Calculated properties

Compound; Space group; Functional; Calculated band gap [eV]; measured
Zr3N2; R-3m; HSE06; 0.0; -
RbBiO2; C2/c; HSE06; 3.0; -
IrPt₅; P3̄m1; r²SCAN; 0.0; -
La₂MgO₂Se₂; P4̄m2; HSE06; 3.7; -
CsLaTe₃Zn; Cmcm; HSE06+D3; 2.1; band gap 2.12 eV (orthorhombic, approximate)
AsSb₃Te₃; R3m; HSE06; 0.0; -
GeNiO₃; R3̄; HSE06; 4.8; -
FeO₆SrTe; C2; HSE06; 2.1; -
O₃₂TaZr₁₅; P1; PBE0; 1.9; -
Mg2PtAl; P63/mmc; r2SCAN+rVV10; 0.0; -
LuInO3; P63cm; HSE06; 3.4; -
BaO₈P₂Pt; C2/m; HSE06; 3.5; -